compound	symmetry	case	functional	remark	result
TaNbFe4In2	R-3m	+2.4% equibiaxial strain in (0001), other strain components zero	PBE	-	total energy per atom referenced to zero strain 21.49 meV per atom; mean in-plane normal stress in the tension-positive convention 9.821 GPa
SnGeS3Se	Ima2	+3% biaxial strain in the (001) plane, other dimensions held	r2SCAN	-	total energy per atom referenced to zero strain 13.06 meV per atom; mean in-plane normal stress in the tension-positive convention 3.025 GPa
zinc-blende AlAs	F-43m	-4.5% biaxial strain in the (110) plane, other dimensions held	PET-OMAD-S (machine-learned potential)	-	total energy per atom referenced to zero strain 52.13 meV per atom; mean in-plane normal stress in the tension-positive convention -8.882 GPa
WTiSSe3	P3m1	-3% isotropic strain within the (0001) plane	GFN1-xTB (tight binding)	-	total energy per atom referenced to zero strain 16.56 meV per atom; mean in-plane normal stress in the tension-positive convention -5.165 GPa
Ge9Si5	R3m	+0.8% isotropic strain within the (0001) plane	MACE-MPA-0 (machine-learned potential)	-	total energy per atom referenced to zero strain 1.452 meV per atom; mean in-plane normal stress in the tension-positive convention 1.288 GPa
TaVO5	P21/m	-3% uniaxial strain along [100]	PET-OMat-S (machine-learned potential)	-	total energy per atom referenced to zero strain 9.604 meV per atom; axial stress under uniaxial loading (tensile positive) -9.970 GPa
wurtzite GaAs	-	+3% isotropic strain within the (0001) plane	PBE+D3(BJ)	-	total energy per atom referenced to zero strain 19.24 meV per atom; mean in-plane normal stress in the tension-positive convention 4.165 GPa
Sc2In3GaN6	Cm	-2.4% isotropic strain within the (001) plane	PBEsol	doubtful	total energy per atom referenced to zero strain 16.36 meV per atom
Sr4Bi3	I-43d	-1.2% uniaxial strain along [111]	PET-MAD-S 1.6 (machine-learned potential)	-	total energy per atom referenced to zero strain 0.497 meV per atom; axial stress under uniaxial loading (tensile positive) -0.340 GPa
TaNb3W4Mo4	Cm	under uniaxial strain of -3% in the [100] direction	SevenNet-0 (machine-learned potential)	-	total energy per atom referenced to zero strain 4.747 meV per atom; axial stress under uniaxial loading (tensile positive) -3.044 GPa
Ba2SnTiO6	P4/mmm	under uniaxial strain of -0.5% in the [100] direction	PET-OMat-S (machine-learned potential)	-	total energy per atom referenced to zero strain 0.232 meV per atom; axial stress under uniaxial loading (tensile positive) -1.074 GPa
CdHgAsI	R3m	+2.25% equibiaxial strain in (11-20), other strain components zero	PBE	-	total energy per atom referenced to zero strain 4.501 meV per atom; mean in-plane normal stress in the tension-positive convention 0.854 GPa